Simulation summary

According to transition-state theory on optB88-vdW//r2SCAN+rVV10, the reaction O-H* + Ru(C6H6)(chd) → O-Ru(C6H6)(chd·H)* (Ru(C6H6)(chd) = (benzene)(1,3-cyclohexadiene)ruthenium) at a full inhibitor layer of (dimethylamino)trimethylsilane (bound by SiMe3(NMe2) + H* → SiC3H9* + C2H7N; 2.8 per nm²), less one molecule per cell, on amorphous SiO$_2$ surface bearing 4.1 OH groups per nm² (at a gas pressure of 10 Pa, in a 1.45 nm² simulation cell) (remark: not checked against measurements; an unconfirmed saddle; one patch of a glass that a learned potential made; the product can fall back, so it assumes a further step that takes 1 s; the slab has a lower form; with estimated vibrations) has a log10 of the site-normalized net reaction rate in s⁻¹ at 150 °C, with competing channels neglected of -13.0, a log10 of the site-normalized net reaction rate in s⁻¹ at 250 °C, with competing channels neglected of -13.4 and a log10 of the site-normalized net reaction rate in s⁻¹ at 350 °C, with competing channels neglected of -13.7.

According to LDA, Sb-substituted Pbca ZrO$_2$ (antipolar orthorhombic), Sb/(all cations) = 12.5%, compensating O vacancy site fraction = 3.12% (0 GPa, Zr$_{28}$Sb$_4$O$_{62}$ quasirandom supercell, single configuration) (remark: not checked against measurements) has a relative energy (polar Pca2_1 phase = 0) of 10.6 meV per formula unit.

According to r2SCAN, an O atom (bonded to 1 In, 1 Ga and 2 Zn at 1.90 to 2.14 Å) in amorphous In-Ga-Zn oxide (In:Ga:Zn = 4:2:3) (defect-free, quenched sample 3) (remark: such values missed their lab check; a learned potential made the glass) has a ¹⁷O quadrupole coupling C_Q (eQV_zz/h) of 1.45 MHz and an asymmetry parameter of the nuclear quadrupole interaction of 0.23.

According to r2SCAN on HSE06 geometries, N$_{O}$ in hafnium silicate (space group I4$_1$/amd) (charge 0, spin 1/2, about Cs symmetry, nucleus: O with 1 Si at 1.63 Å and 2 Hf at 2.11 to 2.28 Å, 2.82 Å from the atom with the most spin, mean of 2 alike) (remark: the sign means little, as η is near 1) has an electric quadrupole interaction constant eQV_zz/h of O-17 of 2.52 MHz.

According to scalar-relativistic PBE0, an isolated pair of neutral C and Te atoms (lowest electronic state found, classical scattering by the repulsive part of the potential, by centre-of-mass energy) (remark: not checked against measurements) has a transport cross section at 100 eV of 2.98 Å², a transport cross section at 300 eV of 1.67 Å², a transport cross section at 1000 eV of 0.790 Å² and a transport cross section at 3000 eV of 0.340 Å².

At the r2SCAN+rVV10 level, the reaction Al-O + H2O → Al-OH + H-O of one molecule with one Al-O bond in amorphous Zr$_2$Al$_2$O$_7$ network (at one 1.82 Å bond picked as typical, with the attacked Al bonded to 5 O, and the leaving O to 1 Al and 2 Zr at angles of 108° and 136° to the bond, at the transition state) (remark: a learned potential made the glass; other bonds change too; the attacked bond doesn't fully break; a higher saddle may lie on the way) shows a wavenumber of the imaginary mode with the remaining glass immobilised of 603 cm-1, a r(Al_attacked–O_leaving) of 1.93 Å, a distance between the attacked Al and the O of the molecule of 2.50 Å, a distance d(O–H) between the molecule's O and the H being transferred of 1.20 Å and a distance of the transferred hydrogen atom from the leaving oxygen atom of 1.23 Å.

At the r2SCAN-D4//ωB97X-D3(BJ) level, the gas-phase dissociative electron attachment e⁻ + HfCp(NH2)2 → Hf(NH2)2 + Cp⁻ (remark: not checked against measurements; the spin-orbit correction may lower a closed shell slightly too much) shows a thermodynamic energy threshold E$_{thr}$ at 0 K of 2.90 eV.

According to r2SCAN, an excess hydrogen atom in a-W$_2$N (zero-point energy omitted, average of the model structures) (remark: not checked against measurements; the glass itself settled at a site, which makes this unsure; a learned potential made the glass) has an absorption energy per atom at the most stable site relative to H$_2$ gas of -0.31 eV.

At the LAK level, C14 Laves phase CsNa$_2$ (DFT-r2SCAN optimised crystal structure) shows a ballistic conductance per unit area across the (0001) plane of 0.166 ×10¹⁵ S/m², a ballistic conductance per unit area across the (10-10) plane of 0.196 ×10¹⁵ S/m², a ballistic conductance per unit area across the (11-20) plane of 0.196 ×10¹⁵ S/m² and a ballistic conductance per unit area across the (10-11) plane of 0.211 ×10¹⁵ S/m².

According to ωB97M-V without VV10//ωB97X-D3(BJ), gaseous Ag(PF3) (name: (trifluorophosphine)silver) (remark: not checked against measurements) has a static isotropic electronic polarizability α$_{iso}$ of 13.6 Å³.

According to HSE06-D3(BJ)//r2SCAN+rVV10, the reaction CH3* → CH2* + H* (decomposition of an adsorbed fragment; the group's H moves to a surface C atom that is two bonds from its site) at two neighbouring atoms of a step's edge (C-CH3 and bare C) on otherwise H-covered 4H-SiC(0001) with bilayer steps (2.62 nm² cell) (remark: r2SCAN+rVV10 missed its lab check on barriers) has an E$_a$ of 1.35 eV and a reverse activation barrier E$_a$(rev) of 1.62 eV.

At the transition-state theory on PBEsol with r2SCAN+rVV10's prefactor level, Pd_1 on Ta(110) (remark: the same calculation in r2SCAN+rVV10 missed its lab check on barriers) shows a single-path hopping rate in the most favorable direction at 25 °C of 1400 s⁻¹, a single-path hopping rate in the most favorable direction at 100 °C of 92000 s⁻¹, a single-path hopping rate in the most favorable direction at 250 °C of 1.1e+07 s⁻¹ and a single-path hopping rate in the most favorable direction at 400 °C of 1.5e+08 s⁻¹.

At the r2SCAN+rVV10 level, a free-standing (101) film of 8 cation layers cut from polar orthorhombic (Pca21) Hf0.5Zr0.5O2 (polar axis c, Hf and Zr in alternate planes, with 1 H2O taken up on each face per 37 Å² cell) (remark: not checked against measurements; it may have no barrier to the lower form; only metastable) shows a relative change in interlayer spacing from the bulk value for cation layers 7 and 8 (layer 1 at the positive face of the polarisation) of -7.0 %.

According to LAK on r2SCAN geometries, an O atom (bonded to 2 In and 1 Ga; 2.79 Å from the defect) at an O vacancy holding one H (charge +1; as H on metal; the missing O was bonded to 2 In, 1 Ga and 1 Zn; nearest metals In at 2.1 Å, Zn at 2.2 Å, In at 2.2 Å, Ga at 2.5 Å and Zn at 3.0 Å) in non-crystalline In–Ga–Zn oxide with [In]:[Ga]:[Zn] = 2:1:1 (remark: such values missed their lab check; a learned potential made the glass) has a ¹⁷O quadrupole coupling C_Q (eQV_zz/h) of 3.93 MHz.

According to r2SCAN+rVV10, ZrO$_2$ (polar orthorhombic Pca2₁) doped with Gd on 6.25% of the cation sublattice and charge-balanced by vacancies on 1.56% of O sites ((001) film, +2% biaxial strain, one Zr$_{30}$Gd$_2$O$_{63}$ SQS, lowest-barrier unconstrained switching path found, 32 f.u.) (remark: 4f levels left out) has a saddle-point volume per cation site of 35.45 Å³ and a calculated bandgap energy (at the transition state) of 4.24 eV.

At the r2SCAN+rVV10 level, tetragonal (P4mm) PbTiO$_3$(001) sandwiched between short-circuited Pt(001) electrodes (25 cation planes thick, ending in PbO, fcc Pt strained to fit the film, abrupt single-domain model, planes counted from the interface that the polarization points away from) (remark: not checked against measurements) shows a cation–anion polar displacement along the film normal in cation plane 25 of 0.48 Å.

According to HSE06+D3(BJ), interstitial H near the interface of amorphous HfO2 on monolayer MoS2 (5.4 Å into the amorphous HfO2 from interface 2, bonded to 1 O at charge +1, bonded to 3 Hf at charge -1) (remark: one site in one model; shallow levels aren't counted) has an energetically favoured defect charge q throughout the energy gap of single-layer MoS$_2$ of 1 e.

At the RPBE//rev-vdW-DF2 level, the reaction CCHCHCCHC* → CCHCHC* + CHC* on Ru(0001) (remark: not checked against measurements) shows a Δ$_r$E for separately adsorbed species of -0.05 eV.

According to ωB97M-V//ωB97X-D3(BJ), gaseous HfFCl3 (name: trichlorofluorohafnium) has a contribution of chlorine 3p atomic orbitals to the molecular orbital that loses an electron on vertical ionization of 100 % and an rms radius of the hole orbital for vertical ionization of 2.4 Å.

According to r2SCAN+rVV10, the reaction Si-O + H2O → Si-OH + H-O of one molecule with one Si-O bond in methylated silica glass (SiCOH) with three Si atoms for every two methyl groups (simulation cell Si$_{27}$C$_{18}$O$_{45}$H$_{54}$) (scission of a representative 1.62 Å bond, with 3 O and 1 C around the attacked silicon and 2 Si subtending 150° at the leaving oxygen) (remark: the glass is a bond-switching model) has a change in zero-point energy on forming the prereaction complex from the gas-phase molecule and the empty glass of 0.09 eV and a reaction-energy zero-point correction ΔZPE (free gas and pristine glass as reference) of 0.11 eV.

According to r2SCAN, an O atom (bonded to 4 In; 3.48 Å from the defect) at an O vacancy (charge +2; the missing O was bonded to 3 In and 1 Zn; nearest metals In at 2.1 Å, Zn at 2.5 Å, In at 2.6 Å, In at 2.6 Å and In at 3.5 Å) in amorphous indium zinc oxide with an atomic In:Zn ratio of 1:1 (remark: such values missed their lab check; a learned potential made the glass; includes a lasting rearrangement of the glass) has a ¹⁷O quadrupole coupling C_Q (eQV_zz/h) of 1.90 MHz and an asymmetry parameter of the nuclear quadrupole interaction of 0.48.

At the HSE06 level, CaAg$_2$ (space group Imma) (r2SCAN-relaxed structure, a < b < c) shows a ρ₀λ product along a (constant mean free path approximation) of 11.7 ×10⁻¹⁶ Ω m², a ρλ along the b axis at constant λ of 18.4 ×10⁻¹⁶ Ω m², a product of bulk resistivity and electron mean free path for current along c, with constant mean free path of 15.7 ×10⁻¹⁶ Ω m² and a ratio λ/⟨σ⟩ of mean free path to direction-averaged conductivity (constant λ) of 14.7 ×10⁻¹⁶ Ω m².

According to r2SCAN+rVV10, a C atom (in C3H5O2; bonded to 2 O and C) of reacted EtCOOH (split into C3H5O2 (on Al) and H (on O)) on clean α-Al$_2$O$_3$(0001) (θ = 0.73 nm⁻²) (remark: other products may be lower) has a C-O bond length (min) of 1.24 Å, a maximum C–O bond length of 1.30 Å, a carbon–carbon bond length of 1.50 Å and a height z (z = 0 at the top heavy atom of the adsorbate-free surface) of 2.9 Å.

According to r2SCAN+rVV10, SrSnO$_3$ with the perovskite structure ((001) film, -2% epitaxial strain, P21/m structure) (remark: not checked against measurements) has a Sn effective coordination number of 6, a maximum Sn displacement from the ideal position of 0.00 Å and a maximum O displacement from the ideal position of 0.44 Å.

At the PBEsol on r2SCAN+rVV10 geometries level, a free-standing HfO$_2$ slab (parent phase: polar orthorhombic Pca21, orientation: (101), cation layers: 8) (polar axis: c, cell: 1x2 (73 Å²), adsorbates: OH⁻ (positive face) and H⁺ (negative face), pairs per cell: 1) (remark: not checked against measurements; sensitive to the arrangement of H) shows a vacuum level step across the film (positive-polarization side minus negative-polarization side) of -0.86 eV.

At the harmonic transition-state theory on r2SCAN+rVV10//rev-vdW-DF2 level, the reaction NiCp(NO)* + O* → Ni(cyclo[CCHCHCHCH])(NO)* + OH* on Ni(111) (remark: the same calculation in rev-vdW-DF2 missed its lab check on barriers; a ligand is bound by another atom than usual) shows a log10(k$_{rev}$/s⁻¹) at 300 °C, per site at unit coverages of 0.8.

According to harmonic transition-state theory on rev-vdW-DF2, the reaction SiHCl3* → SiHCl2* + Cl* on Si-terminated C54-TiSi2(111) (remark: this method missed its lab check on barriers; an adsorbed state has a lower form, perhaps behind a barrier; a pose with a barely broken bond is lower; a lower path, on which other bonds change too, may exist) has a log₁₀ of the forward rate constant k$_f$ (s⁻¹) at 200 °C of 5.9, a log₁₀ of the forward rate constant k$_f$ (s⁻¹) at 300 °C of 6.9 and a log₁₀ of the forward rate constant k$_f$ (s⁻¹) at 400 °C of 7.7.

At the harmonic transition-state theory on r2SCAN+rVV10//rev-vdW-DF2 level, the reaction of adsorbed MoO$_2$F$_2$ with adsorbed H to give adsorbed MoO$_2$F and adsorbed HF on Mo(110) pre-covered with 10.7 H atoms per nm² (1.12 nm² surface supercell) (remark: the same calculation in rev-vdW-DF2 missed its lab check on clean surfaces' barriers; the barrier may be too high, as the path starts above the reactants' lowest state; only an estimate, as no saddle converged; may be too fast, as any rise to the separated fragments isn't counted) shows a log10(k$_f$/s⁻¹) at 200 °C, per site at unit coverages of -7.1, a log10(k$_f$/s⁻¹) at 300 °C, per site at unit coverages of -3.5 and a log10(k$_f$/s⁻¹) at 400 °C, per site at unit coverages of -0.9.

According to rev-vdW-DF2, the reaction Cu(C2H5)* → Cu(C2H4)* + H* on Al-terminated θ-CuAl2(001) (remark: this method missed its lab check; the barrier may be too low, as DFT didn't follow the whole path) has an E$_a$ from the adsorbed reactant of 0.83 eV.

According to r2SCAN, a Ga atom (neighbours O at 1.83, 1.83, 1.84 and 1.88 Å; nearest metal Zn at 3.06 Å; 2.4 Å from the defect) at interstitial H (charge +1; as a hydroxyl; nearest metals Ga at 2.4 Å, Zn at 2.5 Å, Zn at 2.5 Å, Zn at 2.6 Å and Zn at 2.8 Å) in amorphous gallium zinc oxide with an atomic Ga:Zn ratio of 1:2 (remark: such values missed their lab check; a learned potential made the glass; includes a lasting rearrangement of the glass) has a ⁷¹Ga QCC (C_Q) of 11.4 MHz and an asymmetry parameter of the nuclear quadrupole interaction of 0.13.

According to LAK + Boltzmann transport with a constant relaxation time, Lu$_4$C$_7$ (space group P2$_1$/c) (DFT-r2SCAN optimised structure, a$_0$ < c$_0$ < b$_0$) (remark: the same calculation in r2SCAN missed its lab check on Hall coefficients for a constant mean free path; its Fermi surface is small, so slight doping could change this greatly; it has a gap, or nearly one, in some functional, so may be no metal; the mean Hall coefficient's sign depends on the scattering that is assumed; so anisotropic that a polycrystal's value can lie far from the mean) has an ordinary R$_H$ at 295 K (low-field limit, directional average, negative if electron-like) of -135 ×10⁻¹⁰ m³/C.

At the r2SCAN level, an excess oxygen atom in a-Al$_{60}$Ti$_{40}$ (1.96, 1.96, 1.98 and 1.99 Å from four nearby titanium atoms, at one cell's lowest-energy site) (remark: a learned potential made the glass) shows a Bader effective charge of O of -1.36 e, an approximate V̄_O per atom of 6.9 Å³, a change in the cell's magnetic moment on adding O of -1.50 μB and a maximum atomic displacement in the host (occurring for Al) of 0.34 Å.